Computed values

[DFT-r2SCAN] calcium dicarbide-I (I4/mmm), +3% uniaxial strain parallel to [110]: ΔE vs. the undeformed cell = 4.145 meV per atom, σ_uniaxial (tensile > 0) = 2.733 GPa
[PW91] ordered Sc₀.₅Al₀.₅N (P3m1), +2.4% (0001) biaxial strain, out-of-plane dimension fixed: ΔE vs. the undeformed cell = 16.14 meV per atom, mean in-plane stress σ∥ (positive = tensile) = 8.110 GPa
[PET-OMAD-S (machine-learned potential)] ScAgSe₂ (scandium silver selenide) (P3̄m1), (0001) plane strained biaxially by +0.75%: ΔE vs. the undeformed cell = 0.749 meV per atom, mean in-plane stress σ∥ (positive = tensile) = 0.765 GPa
[WC] fluorite CdF2 (Fm-3m), +2.4% biaxial strain in the (001) plane: ΔE vs. the undeformed cell = 9.046 meV per atom, mean in-plane stress σ∥ (positive = tensile) = 4.554 GPa
[non-SCC DFTB (tight binding)] beta-cristobalite silicon(IV) oxide (I4̄2d), (001) plane strained biaxially by -3%: ΔE vs. the undeformed cell = 2.978 meV per atom, mean in-plane stress σ∥ (positive = tensile) = -1.138 GPa
[DFT-PBEsol] B₂NP (P3m1), (0001) plane strained biaxially by -1.5%: ΔE vs. the undeformed cell = 6.911 meV per atom, mean in-plane stress σ∥ (positive = tensile) = -7.926 GPa
[DFT-r2SCAN] ordered Ge₀.₂₅Si₀.₇₅ (P4̄m2), (001) plane strained biaxially by -2.4%: ΔE vs. the undeformed cell = 13.68 meV per atom, mean in-plane stress σ∥ (positive = tensile) = -4.538 GPa
[EAM (force field)] L11 CuPt (R3̄m), +4.5% uniaxial strain parallel to [0001]: ΔE vs. the undeformed cell = 16.33 meV per atom, σ_uniaxial (tensile > 0) = 9.330 GPa
[GFN1-xTB (tight binding)] zinc-blende gallium monophosphide (F4̄3m), (001) plane strained biaxially by -0.8%: ΔE vs. the undeformed cell = 0.966 meV per atom, mean in-plane stress σ∥ (positive = tensile) = -0.873 GPa
[PET-OMat-S (machine-learned potential)] ordered Sn₀.₂₅Si₀.₇₅ (P3m1), -2.4% (0001) biaxial strain, out-of-plane dimension fixed: ΔE vs. the undeformed cell = 14.95 meV per atom, mean in-plane stress σ∥ (positive = tensile) = -4.385 GPa
[DFT-PBEsol] 2H-carborundum (P6₃mc), -1.2% uniaxial strain parallel to [0001]: ΔE vs. the undeformed cell = 2.546 meV per atom, σ_uniaxial (tensile > 0) = -6.521 GPa
[Stillinger-Weber (force field)] zinc-blende ZnS (F4̄3m), +3% uniaxial strain parallel to [001]: ΔE vs. the undeformed cell = 2.838 meV per atom, σ_uniaxial (tensile > 0) = 1.551 GPa
[PET-OMat-S (machine-learned potential)] AsNbSi (P4/nmm), (001) plane strained biaxially by -2.4%: ΔE vs. the undeformed cell = 19.54 meV per atom, mean in-plane stress σ∥ (positive = tensile) = -8.463 GPa
[DFT-PBEsol] ordered Sc₀.₅In₀.₅N (P4̄m2), -1.2% uniaxial strain parallel to [001]: ΔE vs. the undeformed cell = 0.464 meV per atom, σ_uniaxial (tensile > 0) = -0.756 GPa
[MACE-MPA-0 (machine-learned potential)] GeC (germanium carbide) (R3̄m), (0001) plane strained biaxially by +2.4%: ΔE vs. the undeformed cell = 17.15 meV per atom, mean in-plane stress σ∥ (positive = tensile) = 8.573 GPa
[PET-MAD-S 1.6 (machine-learned potential)] zinc-blende indium monophosphide, (001) plane strained biaxially by -0.5%: ΔE vs. the undeformed cell = 0.332 meV per atom, mean in-plane stress σ∥ (positive = tensile) = -0.410 GPa